Calculated properties

| Crystal | Symmetry | Method | Width of hyperbolic range [eV] | Mean interband ε2 from 800 to 2500 nm |
|---|---|---|---|---|
| Pt3NiSr2Si4 | P-4m2 | DFT (r2SCAN) | 0.00 | 39 |